First-principles data

RPBE//rev-vdW-DF2 gives AlH3(N(CH3)3) adsorbed on Ru(0001) precovered with 13.8 Al per nm² (periodic surface cell of 1.02 square nanometres) (remark: the same calculation in rev-vdW-DF2 missed its lab check on clean surfaces; an adsorbed state may be short-lived; it may split as it lands) a change in E_ads with respect to the pristine surface (positive = less strongly bound) of 2.93 eV.

optB88-vdW//rev-vdW-DF2 gives HCO* on C-precovered Rh(111), 4.0 C nm⁻² (periodic surface cell of 1.01 square nanometres) (remark: the same calculation in rev-vdW-DF2 missed its lab check on clean surfaces; an adsorbed state may be short-lived) a change in E_ads with respect to the pristine surface (positive = less strongly bound) of 0.21 eV.

optB88-vdW//rev-vdW-DF2 gives Ir(EtCp)(cod) adsorbed on Ir(111) precovered with 7.4 O per nm² (1.61 nm² cell, cod: 1,5-cyclooctadiene) (remark: the same calculation in rev-vdW-DF2 missed its lab check on clean surfaces; includes a transfer of charge that depends on the cell, and is probably overstated; it binds differently on the clean surface) a change in E_ads with respect to the pristine surface (positive = less strongly bound) of -0.17 eV.

rev-vdW-DF2 gives MoO2Cl2* on Si-precovered Mo(110), 16.9 Si nm⁻² (periodic surface cell of 1.12 square nanometres) (remark: this method missed its lab check on clean surfaces; the surface itself rearranges; the layer rearranges into a higher form than its reference, and a lower one may exist; a ligand has nearly left the adsorbed molecule; it may split as it lands) a change in E_ads with respect to the pristine surface (positive = less strongly bound) of 3.27 eV.